Computed values

Q: What does DFT (PBEsol) give for MoNb5 (Cmmm)?
A: The density of states within about 0.2 eV of the Fermi level is 1.161 states/eV per atom.

Task: estimate the r2SCAN meta-GGA result for a neutral missing W atom (V_W) (8-fold site) in W2B3 (Imm2) (25-atom cell, B-rich).
Answer: defect formation energy 2.79 eV

Q: What does DFT (PBEsol) give for substitutional Sc on the Ta site (Sc_Ta) in NiTa3 (Pm-3n) (1 in 24)?
A: The density of states within about 0.4 eV of the Fermi level is 0.899 states/eV per atom.

Q: What does HSE06 hybrid DFT give for a neutral O interstitial (O_i) in Ga2Pd4HfSc (P-6m2) (32-atom cell)?
A: The density of states within about 0.4 eV of the Fermi level is 0.408 states/eV per atom.

Task: estimate the HSEsol result for BiInMg (F-43m) (remark: doubtful: the gap is so narrow that the bands may be crossed or inverted).
Answer: calculated smallest direct gap 0.019 eV

Task: estimate the DFT (PBEsol) result for substitutional Sb on the Se site (Sb_Se) (3-fold site) in V2Se3 (P2_1/m) (1 in 18).
Answer: density of states within about 0.4 eV of the Fermi level 0.729 states/eV per atom

Task: estimate the r2SCAN meta-GGA result for the (100) RuRb2Cl4Br2 surface (I4/mmm) (10.7 Å film).
Answer: net moment 0.22 μB/atom

Q: What does HISS give for GaBiO3 (R-3)?
A: The calculated band gap is 4.80 eV.

Task: estimate the DFT (PBEsol) result for substitutional P on the O site (P_O) in AuLi5O4 (C2/m) (1 in 16).
Answer: net spin moment of the cell 1 μB and largest spin moment on one atom 0.372 μB

Task: estimate the HSE06 hybrid DFT result for the (0001) CuFeO3 surface (R-3) (4.5 Å film) (remark: not the ground state; doubtful: it includes the strain energy of another functional's geometry).
Answer: surface energy 0.42 J/m2

Q: What does HSEsol give for the (11-20) TiCdTeO6 surface (P312) (7.7 Å film)?
A: The calculated band gap is 3.54 eV.

Task: estimate the DFT-LDA result for the (100) wurtzite-derived Mg2SbN3 surface (Cmc2_1) (15.4 Å film).
Answer: electron affinity 3.65 eV

Q: What does HSE06 hybrid DFT give for substitutional Ca on the Yb site (Ca_Yb) in Ga4YbMg (P-6m2) (1 in 6) (remark: doubtful)?
A: The density of states within about 0.4 eV of the Fermi level is 0.161 states/eV per atom.

Q: What does DFT-LDA give for substitutional Al on the Ge site (Al_Ge) in a sheet of germanium monoxide (GeO) (25% Al) (remark: doubtful)?
A: The ionization energy is 4.03 eV.

Q: What does r2SCAN meta-GGA give for AlMoVNb (Ama2)?
A: The density is 7.152 g/cm³, the mean distance to the nearest neighbour is 2.545 Å, the lattice constant a is 4.972 Å, the lattice constant b is 6.967 Å, the lattice constant c is 7.152 Å and the mean distance from V to its 14 nearest neighbours is 2.894 Å.

Task: estimate the r2SCAN meta-GGA result for Ge substituting for P (site 4 of 4) in In2GaP3 (Pmm2) (1 in 12) (remark: doubtful).
Answer: net spin moment of the cell 0.194 μB and largest spin moment on one atom 0.027 μB

Task: estimate the r2SCAN meta-GGA result for V2MoAu (P4/nmm).
Answer: energy of formation -0.09 eV/atom

Task: estimate the HSE06 hybrid DFT result for substitutional Pb on the W site (Pb_W) in AlWO4 (C2/m) (1 in 8).
Answer: lattice constant a 9.111 Å, lattice constant b 5.802 Å, lattice constant c 4.559 Å, mean distance from the doped site to its 6 nearest neighbours 2.121 Å and change in volume per atom 2.005 %

Q: What does DFT (PBEsol) give for cerium diphosphide (CeP2) (P2_1/c)?
A: The net moment is 0.09 μB/atom.

Q: What does HSE06 hybrid DFT give for the (001) face of barium tellurate (BaTeO4) (P2_1/c) (6.8 Å film)?
A: The calculated band gap is 4.32 eV.

Q: What does HSE06 hybrid DFT give for the (110) Ni2PtCoFe2 surface (P4mm) (3.6 Å film)?
A: The net moment is 1.80 μB/atom.

Task: estimate the DFT (PBEsol) result for ordered Mg0.5Zn0.5Sc (P4mm).
Answer: elastic constant C13 43.89 GPa, elastic constant C33 96.64 GPa, elastic constant C44 58.89 GPa, Poisson's ratio (Hill average) 0.237, longitudinal speed of sound in a polycrystal 5.438 km/s and transverse speed of sound in a polycrystal 3.193 km/s

Q: What does r²SCAN+rVV10 give for V8Co (I4/mmm)?
A: The density of states within about 0.2 eV of the Fermi level is 1.091 states/eV per atom.

Task: estimate the SG4 result for Cd3Zn2MgSeSTe4 (Cm) (remark: doubtful: it includes the strain energy of another functional's geometry).
Answer: energy of mixing from Mg3Cd3SeSTe4 and Zn3Cd3SeSTe4 in the Cm structure 7.025 meV/atom